Calculated properties

ordered Sc₂Mo₀.₅W₀.₅O₆ (space group Amm2, #38) was studied in r2SCAN, where its volume equals 12.3 Å³ per atom. ordered In₀.₂Ga₀.₈As (space group Cm, #8) was studied in PET-OMat-S (machine-learned potential), where its volume equals 24.9 Å³ per atom. Te₃TiZr (space group P2₁/m, #11) was studied in PET-OMAD-S (machine-learned potential), where its volume equals 25.2 Å³ per atom. Within PET-MAD-S 1.6 (machine-learned potential), Pd₃Se (space group Cmcm, #63) is found to have a volume of 16.5 Å³ per atom. Cu₃Ti (space group Fm3̄m, #225) was studied in EAM (force field), where its volume equals 13.7 Å³ per atom. Cu₂MnPb₃Sc₃ (space group Amm2, #38) was studied in PBEsol, where its volume equals 19.8 Å³ per atom. Within PET-OMat-S (machine-learned potential), C₆Hf₅Sc (space group C2/m, #12) is found to have a volume of 12.5 Å³ per atom. Within PBEsol, Sc8Te3S5Se2 (space group P1) is found to have a volume of 21.4 Å³ per atom.